Calculated properties

At the PET-OMAD-S (machine-learned potential) level, neutral antisite zinc on the aluminum sublattice (ZnAl) in rhombohedral ZnAl (R-3m) (Zn-rich case, periodic cell with 50 atoms) shows a defect formation energy of 0.06 eV.
According to PBEsol, the neutral copper vacancy (VCu) (site 2 of 3) in rhombohedral AgCu7O4 (R-3m) (supercell size: 24 atoms, reference: pure elements) has a defect formation energy of 0.60 eV.
According to PET-MAD-S 1.6 (machine-learned potential), a neutral Au vacancy (next to 4 Au and 8 Pt) in Pt5Au3 (I4/mmm) (32-atom cell, Au-rich) has a defect formation energy of 0.60 eV.
According to LDA, neutral antisite cadmium on the tin sublattice (CdSn) in rhombohedral MgCdSnSiO6 (R3) (supercell size: 70 atoms, reference: pure elements) (remark: doubtful: it includes the strain energy of another functional's geometry) has a defect formation energy of 4.88 eV.